Simulation summary

Calculations on a (11-20)-oriented GaBP$_2$ surface (P3m1) (8.7 Å thick film) with r2SCAN yield a valence band maximum below the vacuum level of 5.38 eV.
Calculations on Ga substituting for Al in La3Al2 (P4/mbm) (25% Ga) with PBEsol yield a mean density of states in a window of roughly ±0.4 eV centred on E$_F$ of 1.245 states/eV per atom.
With rVV10, we obtain for Ge substituting for S (site 3 of 3) in HfS3 (P21/m) (1 in 24) (remark: doubtful: the moment doesn't fit the electron count, so bands are partly filled on this k-mesh) a total magnetic moment per cell of 1.556 μB and a maximum spin magnetic moment on a single atom of 0.407 μB.
With HSE06, we obtain for Ru substituting for Ge (next to 3 Co and 6 Ti) in TiCoGe (P31m) (1 in 9) a mean density of states in a window of roughly ±0.4 eV centred on E$_F$ of 0.307 states/eV per atom, a spin polarisation of the electronic states near the Fermi level of 14.46 %, a total magnetic moment per cell of 14.23 μB and a maximum spin magnetic moment on a single atom of 1.822 μB.
With AM05, we obtain for monoclinic NaLiZnSe2(010) (C2/m) (6.1 Å film) a valence band maximum below the vacuum level of 4.43 eV.
Calculations on As replacing P in LaIrCoP$_2$ (I-4m2) (25% As doping) with PBEsol+DMFT yield a largest screened d-shell local moment in the paramagnetic phase of 0.291 μB and a max. instantaneous d moment of 1.410 μB.
With r2SCAN, we obtain for Au replacing Pb (site 1 of 2) in Pb$_2$ZrNbO$_6$ (R3m) (1 of 8 replaced) (remark: doubtful) an energy of substitution of -0.66 eV.
With PBEsol, we obtain for a (0 0 1)-oriented Sc$_4$ZrN$_4$ surface (I4/m) (8.9 Å thick film) a work function Φ of 2.66 eV.
With MACE-MPA-0 (machine-learned potential), we obtain for Co$_5$Ga$_6$ (Immm) a bulk modulus B$_0$ of 152 GPa.
With DD-RSH-CAM, we obtain for CdIn2O4 (I41/amd) a calculated widest band gap in the vicinity of the Fermi level of 3.383 eV and a calculated energy of the lowest unoccupied state relative to the highest occupied state of 3.383 eV.
With MACE-MPA-0 (machine-learned potential), we obtain for Ca$_5$Ga (P4/mmm) a modulus of rigidity (Hill average) of 13.27 GPa, a Young's modulus (Voigt–Reuss–Hill average) of 32.63 GPa, an elastic stiffness coefficient c$_{11}$ of 44.04 GPa, an elastic stiffness coefficient c$_{12}$ of 3.06 GPa, an elastic stiffness coefficient c$_{13}$ of 14.79 GPa and an elastic stiffness coefficient c$_{33}$ of 27.93 GPa.
Calculations on a (1 0 0)-oriented SrSnS$_2$F surface (P4/nmm) (3.9 Å thick film) with r2SCAN+SOC yield a mean density of states in a window of roughly ±0.2 eV centred on E$_F$ of 0.684 states/eV per atom.
Calculations on neutral antisite Pd on the P sublattice in YPd$_4$P$_2$ (P4$_2$/mnm) (supercell size: 28 atoms, reference: pure elements) with optB88-vdW (remark: doubtful: it includes the strain energy of another functional's geometry) yield a defect formation energy of 1.61 eV.
With PBEsol, we obtain for Lu replacing Zr in MgZrNb$_2$O$_8$ (P2) (1 of 4 replaced) an energy of substitution of 2.28 eV.
Calculations on CsRbO (R3m) with SevenNet-l3i5 (machine-learned potential) yield a lowest zone-centre optic mode frequency (negative when imaginary) of 53.79 1/cm.
With r2SCAN, we obtain for YZr$_2$N$_3$ (P-3m1) an a-axis length of 3.301 Å and a unit-cell edge length c of 8.122 Å.
With r2SCAN, we obtain for a (10-11)-oriented sodium manganese trichloride surface (R-3) (21.6 Å thick film) an electron affinity χ of 2.71 eV.
Calculations on Ca$_3$Cu$_7$MgZn (R3m) with r2SCAN yield a mean density of states in a window of roughly ±0.4 eV centred on E$_F$ of 0.464 states/eV per atom, a modulus of rigidity (Hill average) of 23.29 GPa, a Young's modulus (Voigt–Reuss–Hill average) of 63.10 GPa, an excess enthalpy over a mechanical mixture of R-3m Ca$_3$Cu$_7$Zn$_2$ and R-3m Ca$_3$Cu$_7$Mg$_2$ of -2.030 meV atom⁻¹, a VRH Poisson's ratio of 0.355 and a polycrystalline P-wave velocity of 4.386 km s⁻¹.
Calculations on Cl replacing S in Y$_6$ZnTe$_3$S$_2$ (C2/m) (1 of 6 replaced) with LDA (remark: doubtful: it includes the strain energy of another functional's geometry) yield an energy of substitution of 1.35 eV.
With SevenNet-0 (machine-learned potential), we obtain for Pt$_2$Ag$_3$ (P4$_2$/m) an elastic stiffness coefficient c$_{44}$ of 42.59 GPa, a VRH Poisson's ratio of 0.405, a polycrystalline P-wave velocity of 3.396 km s⁻¹, a polycrystalline shear wave velocity of 1.358 km s⁻¹ and an elastic-constant Debye temperature T$_D$ of 178.0 K.
Calculations on Mn substituting for W (site 1 of 3) in W2N3 (Cm) (1 in 12) with HSE06 yield a mean density of states in a window of roughly ±0.4 eV centred on E$_F$ of 0.173 states/eV per atom.
With MACE-MPA-0 (machine-learned potential), we obtain for Ni5Cu3Au (Imm2) a bulk modulus B$_0$ of 162 GPa.
With HSE06, we obtain for a neutral Sc vacancy (13-fold site) in Sc3Ru2Au (P4/mmm) (24-atom cell) a mean density of states in a window of roughly ±0.4 eV centred on E$_F$ of 0.370 states/eV per atom.
With r2SCAN, we obtain for Ba$_3$Sr$_3$Ir$_3$Al$_2$Ga (Cm) a mean density of states in a window of roughly ±0.4 eV centred on E$_F$ of 0.768 states/eV per atom, a modulus of rigidity (Hill average) of 7.41 GPa, a Young's modulus (Voigt–Reuss–Hill average) of 20.22 GPa, a Γ-point frequency of the computational cell's topmost phonon branch of 324.9 1/cm, an excess enthalpy over a mechanical mixture of R3m BaSrIrGa and R3m BaSrIrAl of -2.409 meV atom⁻¹ and a VRH Poisson's ratio of 0.365.
With PBEsol, we obtain for the (010) surface of SnGe2SeTe2 (Cm) (4.2 Å film) a valence band maximum below the vacuum level of 4.59 eV.
Calculations on the neutral Cd vacancy (site 1 of 3) in Cd$_3$Zn$_2$S$_4$Te (Imm2) (supercell size: 30 atoms, reference: pure elements) with r2SCAN+D4+SOC (remark: doubtful: it includes the strain energy of another functional's geometry) yield a defect formation energy of 2.42 eV.
Calculations on ZrTiAs2Te2 (Imm2) with PBEsol yield a mean density of states in a window of roughly ±0.2 eV centred on E$_F$ of 0.124 states/eV per atom, a modulus of rigidity (Hill average) of 69.57 GPa, a Young's modulus (Voigt–Reuss–Hill average) of 167.6 GPa, a VRH Poisson's ratio of 0.204, a polycrystalline P-wave velocity of 5.093 km s⁻¹ and a polycrystalline shear wave velocity of 3.104 km s⁻¹.
With r2SCAN0, we obtain for Ca5MnSe6 (C2/m) a calculated widest band gap in the vicinity of the Fermi level of 3.854 eV, a calculated energy of the lowest unoccupied state relative to the highest occupied state of 3.854 eV and a maximum spin magnetic moment on a single atom of 4.742 μB.
Calculations on the (110) surface of MgSc4Ag5 (P4/mmm) (9.4 Å film) with PBEsol yield a work function Φ of 3.68 eV.
With HSE06, we obtain for Y substituting for Sc in Lu2ScAlO6 (C2/m) (1 in 4) an energy of substitution of 1.15 eV.
With PBEsol, we obtain for a (1 0 1)-oriented V$_4$MoPt$_5$ surface (P4/mmm) (10.6 Å thick film) an average nearest-neighbour interatomic distance of 2.577 Å, a z$_{max}$ − z$_{min}$ of the slab's atomic positions of 9.847 Å and a minimum atomic pair distance r$_{min}$ of 2.405 Å.
With HSE06, we obtain for Co$_5$Ge$_3$ (P6$_3$/mcm) (remark: doubtful: it includes the strain energy of another functional's geometry) a ΔE$_f$ of -0.07 eV atom⁻¹.